Within r²SCAN+U, LiAlV4O6 in No. 5 is found to have a maximum on-site magnetic moment of 2.15 μB, a μ_0M of 0.00 T and a lowest energy among non-FM spin configurations, referenced to FM of -313 meV per magnetic atom.
CoMoCl6 in No. 5 was studied in r²SCAN+U (remark: the magnetic order is undecided), where its maximum on-site magnetic moment equals 2.65 μB, its μ_0M equals 0.00 T and its lowest energy among non-FM spin configurations, referenced to FM equals -11 meV per magnetic atom.
KBaTiOsO6 in No. 129 was studied in r²SCAN+U, where its maximum on-site magnetic moment equals 1.19 μB, its μ_0M equals 0.00 T and its lowest energy among non-FM spin configurations, referenced to FM equals -155 meV per magnetic atom.
Rb2CoFeS4 in C2 was studied in DFT-r2SCAN, where its maximum on-site magnetic moment equals 3.25 μB, its μ_0M equals 0.05 T, its magnitude of the spin polarization at the Fermi level equals 100 % and its lowest energy among non-FM spin configurations, referenced to FM equals -258 meV per magnetic atom.
BaSrTc2O6 in No. 225 was studied in DFT-HSE06, where its maximum on-site magnetic moment equals 1.60 μB, its μ_0M equals 0.00 T and its lowest energy among non-FM spin configurations, referenced to FM equals -390 meV per magnetic atom.
Within DFT-HSE06, Li2OsNbO6 in R3 is found to have a maximum on-site magnetic moment of 1.34 μB, a μ_0M of 0.00 T and a lowest energy among non-FM spin configurations, referenced to FM of -58 meV per magnetic atom.
U2O3Cl4 in No. 12 was studied in r²SCAN+rVV10, where its maximum on-site magnetic moment equals 0.90 μB, its μ_0M equals 0.00 T and its lowest energy among non-FM spin configurations, referenced to FM equals -11 meV per magnetic atom.
RbIrF7 in No. 146 was studied in DFT-r2SCAN, where its maximum on-site magnetic moment equals 1.10 μB, its μ_0M equals 0.23 T and its lowest energy among non-FM spin configurations, referenced to FM equals 1 meV per magnetic atom.